First-principles data

According to HSE06, GaSbO4 [C2/m] has an a of 12.39 Å, a lattice parameter b of 3.860 Å, a unit-cell edge length c of 6.512 Å, a mass density of 5.699 g/cm3, a mean NN distance of 1.898 Å and an angle between the a and c axes of the conventional cell of 107.1 °. Experimentally, GaSbO4 (tetragonal, P42/mnm) has a density of 6.57 g/cm³ (powder, from lattice parameters, X-ray density).
According to r2SCAN+rVV10, a nanosheet of Co3NiO8 [R-3m, rhombohedral] (1 layer) has a magnetization M of 0.25 μ_B/atom.
According to HSE06, the (10-11) surface of Ta6Mo [R-3] (8.2 Å film) has a workfunction of 3.87 eV.
According to HSE06, CoPTe [Pbca] has a K_0 of 121 GPa.